According to HSE, MnCN2 (P-6m2, no. 187) (with the lattice vectors of FeCN2) has a highest spin moment of any atom of 4.406 μB.
According to r²SCAN, Y5C (R-3m, no. 166) (+1.2% axial strain in the [1-100] direction) has a near-Fermi-level density of states (DOS, window half-width ≈ 0.2 eV) of 1.149 states/eV per atom, an energy relative to the unstrained structure of 1.046 meV atom⁻¹ and a longitudinal stress in uniaxial tension (+) or compression (−) of 0.969 GPa.
At the r²SCAN level, Ni5V (Cmmm, no. 65) shows a ΔEf of -0.13 eV/atom.
According to DD-r²SCANH, PtLa4O8 (Cmmm, no. 65) has a computed lowest direct band-gap energy E_dir of 4.121 eV.
According to LDA, GaCoOsZr (F-43m, no. 216) (with the lattice vectors of ZrFeCoGa) has a near-Fermi-level density of states (DOS, window half-width ≈ 0.2 eV) of 0.214 states/eV per atom, a ⟨vF⟩ of 2.936 10⁵ m/s and a highest spin moment of any atom of 0.000 μB.
According to LDA, PtN2 (Pa-3, no. 205) (under biaxial strain of -0.8% in the (001) plane) has an average volume per atom of 8.9 Å³/atom.
According to GGA-PBEsol, FeMnYSi2 (F222, no. 22) (ordered F222 structure) has a near-Fermi-level density of states (DOS, window half-width ≈ 0.4 eV) of 0.755 states/eV per atom, a spin polarization around the Fermi energy of -35.76 %, a highest spin moment of any atom of 1.922 μB and an energy relative to the I-4m2 ordering of 13.10 meV atom⁻¹.
According to r²SCAN, IrMoTaSc (F-43m, no. 216) has an average volume per atom of 16.5 Å³/atom.
According to GGA-PBEsol, Cu9FeTi2 (P4/mmm, no. 123) (remark: without LO-TO splitting) has an ω_max(Γ) of 248 cm-1.
At the PET-OMat-S (machine-learned potential) level, ordered Sr0.25Ca0.75S (Cmmm, no. 65) shows a ΔEf of -2.15 eV/atom.
At the GGA-PBEsol level, Cu2GdGe2 (I4/mmm, no. 139) shows a ΔEf of -0.57 eV/atom.
According to GW (G₀W₀@r²SCAN), C28H32CdO9 (C2, no. 5) has a computed lowest direct band-gap energy E_dir of 5.136 eV.
At the HSE level, MoTa2O8 (Cmm2, no. 35) shows a computed lowest direct band-gap energy E_dir of 2.778 eV, an orientationally averaged effective hole mass (harmonic average) of 2.267 m_e and a median optical transition energy of 6.847 eV.
At the HSE level, PbCd4S5 (Imm2) shows an average volume per atom of 27.3 Å³/atom.
At the LDA level, ScGe2 (Cmcm) shows a near-Fermi-level density of states (DOS, window half-width ≈ 0.2 eV) of 0.408 states/eV per atom.
According to r²SCAN, Ga4Zn2YCa (Amm2, no. 38) (with the lattice vectors of CaYAu2Ga4) has a ⟨dNN⟩ of 2.717 Å and a mean distance between the zinc site and the 9 closest atoms of 2.843 Å.
According to PET-OMat-S (machine-learned potential), PbCu2Hf2SiAs2 (P-4m2, no. 115) (with the lattice vectors of Hf2Cu2GeSiAs2) has a bulk modulus K of 162 GPa.
According to r²SCAN, ordered Mg0.5Hg0.25Zn0.25Se0.25Te0.75 (P1, no. 1) has an average electron effective mass of 0.13 m_e.
According to BEEF-vdW, ordered Mg0.5Hg0.5S0.25Se0.75 (R3m, no. 160) (remark: doubtful: the gap is so narrow that the bands may be crossed or inverted) has a computed band gap Eg of 0.11 eV.
According to GGA-PBEsol, Ni4PtMn (C2/m, no. 12) has a crystallographic density Dx of 11.64 g/cm^3, a ⟨dNN⟩ of 2.498 Å, an a-axis length of 8.008 Å, a b of 3.576 Å, a lattice constant c of 5.091 Å and an angle β between the conventional lattice vectors a and c of 108.4 degrees.
At the PET-OMat-S (machine-learned potential) level, In3AuZr2 (R-3m, no. 166) shows a wavenumber of the lowest-lying optical phonon at the Brillouin zone centre (negative if imaginary) of -37.03 cm-1.
At the evGW0@r²SCAN level, Sr2SiH8 (C2/m, no. 12) shows a computed band gap Eg of 5.22 eV.
According to r²SCAN, TiNb2Al (P42/mmc) (on the lattice of TiNb2Sn) has a near-Fermi-level density of states (DOS, window half-width ≈ 0.2 eV) of 1.420 states/eV per atom.
According to r²SCAN, beta-Ca3N2 has a computed band gap Eg of 1.18 eV. Experimentally, Ca3N2 (α, anti-bixbyite, Ia-3) has a band gap of 1.55 eV.
At the r²SCAN level, inverse Heusler CoMn2Ge (F-43m, no. 216) (remark: doubtful: the run may have ended in a false, metastable or unconverged electronic or spin state) shows a near-Fermi-level density of states (DOS, window half-width ≈ 0.2 eV) of 0.451 states/eV per atom, a ⟨vF⟩ of 4.241 10⁵ m/s, a spin polarization around the Fermi energy of -18.34 %, a highest spin moment of any atom of 3.845 μB and an orbital magnetic moment of the most magnetic element of 0.011 μB.
According to GGA-PBEsol, Co7V (P-6m2, no. 187) (remark: doubtful) has a C13 of 133.4 GPa, a C33 of 476.0 GPa, a C44 of 113.6 GPa, a highest spin moment of any atom of 1.489 μB, a polycrystalline Poisson's ratio ν (Hill average) of 0.283 and a longitudinal sound velocity vl (polycrystalline) of 6.680 km/s.
According to r²SCAN, AgCNSe (Pnnm, no. 58) (under biaxial strain of +1.2% in the (010) plane) has an a-axis length of 7.356 Å, a b of 11.25 Å, a lattice constant c of 4.385 Å, a crystallographic density Dx of 3.897 g/cm^3, a ⟨dNN⟩ of 1.586 Å and a shortest bond length from N to its first coordination sphere of 1.169 Å.
According to MS-PBEl, InAl2B2BiSb4 (Imm2) has a near-Fermi-level density of states (DOS, window half-width ≈ 0.2 eV) of 0.079 states/eV per atom.
According to r²SCAN, HgAgKS2 (C2/m, no. 12) (under biaxial strain of +3% in the (010) plane) has an average electron effective mass of 0.23 m_e.
According to MS2, CuAu-ordered CuInS2 (P-4m2) (+1% uniaxial strain along [110]) has an energy relative to the unstrained structure of 0.234 meV atom⁻¹ and a longitudinal stress in uniaxial tension (+) or compression (−) of 0.416 GPa.
At the PBEsol+DMFT level, RuCrV2N4 (P3m1, no. 156) (-3.6% axial strain in the [1-100] direction) shows a maximum dynamically screened moment of a d shell in the paramagnetic state of 0.216 μB, a maximum instantaneous local moment of a d shell of 1.878 μB and a ratio of the quasiparticle effective mass to the band mass of 1.279.
According to SevenNet-l3i5 (machine-learned potential), Ni2Co2Hf3Si5 (Pmm2, no. 25) (remark: without LO-TO splitting) has an ω_max(Γ) of 366 cm-1.